Calculations on tetragonal ordered MgTe₀.₅Se₀.₅ [#115] with MACE-MPA-0 (machine-learned potential) yield an alloy formation enthalpy from the F-43m parent compounds MgTe and MgSe of 16.98 meV/atom.